First-principles data

compound, symmetry, case, functional, remark, result
HgMnCl2, C2/m, "(010)-plane biaxial strain: +2.4%, cell clamped out of plane", HSE06 hybrid DFT, doubtful: it relaxed to a cell whose proportions differ from the given one's by over 8%, Γ-point frequency of the computational cell's topmost phonon branch 260.9 cm-1; maximum local spin moment 4.628 Bohr magnetons; ΔE vs. the undeformed cell 1.956 meV/atom; mean in-plane stress (negative in compression) 0.398 GPa
AuMoZr2, P4/mmm, +0.75% shear deformation between [100] and [001], r2SCAN meta-GGA, without LO-TO splitting, highest Γ-point phonon frequency 228 cm-1